First-principles data

MgZn5O6 [Cm] (+1.2% [100] uniaxial strain) was studied in DFT-PBE, where its V/N equals 12 A^3/atom.
MgScTe2I [P2/m] was studied in DFT-PBEsol, where its V/N equals 28 A^3/atom.
Within CHGNet 0.3.0 (machine-learned potential), ZnTiO3 [Pm-3m] (at 8 GPa) is found to have a V/N of 11 A^3/atom.
Within DFT-PBEsol, Mn3SnC [Pm-3m] is found to have a V/N of 11 A^3/atom.